First-principles data

Within DFT (PBEsol), LaZrPd2Sb2 (P-3m1, trigonal) (remark: doubtful: the average over energy may be far from the value at the Fermi level itself, and can even change the other way) is found to have a D(E) averaged from about 0.2 eV below to about 0.2 eV above E_F of 0.546 states/eV per atom. Ca3PBr3 (Pm-3m) was studied in hybrid DFT (HSE06), where its theoretical E_g equals 2.50 eV. Within DD-r2SCANH, silica (Ibam, orthorhombic) is found to have a theoretical E_g of 10.41 eV. Experimentally, SiO2 (quartz, P3121) has a band gap of 9.0 eV (approximate). wurtzite cadmium selenide (-0.75% [11-20] uniaxial strain) was studied in MACE-MPA-0 (machine-learned potential), where its elastic strain energy equals 0.193 meV per atom and its uniaxial stress (tension positive) equals -0.274 GPa. I8BrCl3 (P1, triclinic) was studied in HSE06+D3(BJ), where its E_f equals -0.43 eV per atom. Within HISS, Sr2MoWO6 (P-1, triclinic) is found to have a theoretical E_g of 0.00 eV. Cu2CdSiSe4 (I-42m, tetragonal) was studied in DFT (PBEsol), where its incompressibility equals 70 GPa. Ga2Al4PNAs4 (Cm, monoclinic) (shear strain of +1.5% between the [001] and [010] directions) was studied in DFT (PBEsol), where its theoretical E_g equals 0.25 eV. Within DFT (r2SCAN), BaScCuTe3 (Cmcm) is found to have an average electron effective mass of 0.58 m_e. CoNi3Cu2 (P2/m, monoclinic) was studied in hybrid DFT (HSE06), where its magnetization M equals 0.81 μ_B/atom. Within HISS+SOC, Ti2HgCl4 (C2/m) (at 1.5 GPa) is found to have a theoretical E_g of 0.46 eV. Within DFT (PBEsol), RbNaS (P4/nmm) (+1% uniaxial strain along [001], other dimensions held) is found to have a mean nearest-neighbour distance of 2.993 Å, a distance from rubidium to the closest atom in its first coordination shell of 3.346 Å and a maximum first-shell Rb–neighbour separation r_max of 3.549 Å. Within DFT (LDA), BaSbAsO6 (P312, trigonal) (remark: doubtful) is found to have a hole conductivity effective mass (directional harmonic mean) of 2.832 m_e. Within DFT (PBEsol), A15 V3Au (Pm-3n, cubic) (biaxially strained by +2.4% in the (001) plane) (remark: doubtful: the average over energy may be far from the value at the Fermi level itself, and can even change the other way) is found to have a D(E) averaged from about 0.2 eV below to about 0.2 eV above E_F of 1.790 states/eV per atom. FrCsAgScCl6 (F-43m) was studied in DFT (PBEsol), where its frequency of the lowest Γ-point optical mode (negative values denote imaginary frequencies) equals 43.67 cm^-1, its mean high-frequency relative permittivity equals 3.677, its orientationally averaged refractive index in the long-wavelength limit equals 1.917 and its birefringence Δn (n_e − n_o) equals 0.000. LiTlO (R-3m, rhombohedral) was studied in vdW-DF3-opt1 (remark: without LO-TO splitting), where its highest optical phonon frequency at Γ equals 511 cm^-1. Within PET-MAD-S 1.6 (machine-learned potential), Cs2NaCdF6 (Fm-3m, cubic) (biaxially strained by +1.2% in the (001) plane) is found to have a cell volume per atom of 17.9 A^3/atom. Zn2BN2Cl (C2/c, monoclinic) was studied in DFT (PBEsol), where its average electron effective mass equals 0.37 m_e. CsMgSb (P4/nmm, tetragonal) was studied in DFT (LDA) (remark: without LO-TO splitting), where its highest optical phonon frequency at Γ equals 266 cm^-1. Within DFT (PBEsol), Ta2RuAl (Immm, orthorhombic) (with the lattice vectors of Mo2RuAl) is found to have an electron-phonon resistivity at 300 K of 18.2 μΩ cm. Si2Sb2Te3Se3 (P1, triclinic) was studied in r2SCAN+D3(BJ), where its cell volume per atom equals 29.5 A^3/atom. Hf5ZrGa2N2 (Amm2, orthorhombic) was studied in r2SCAN+SOC, where its cell volume per atom equals 16.4 A^3/atom. Cs2AgCl7 (I4/mmm, tetragonal) was studied in DD-RSH-CAM, where its theoretical E_g equals 2.46 eV. TiCu3S4 (P-43m, cubic) was studied in DFT (r2SCAN), where its E_f equals -0.77 eV per atom.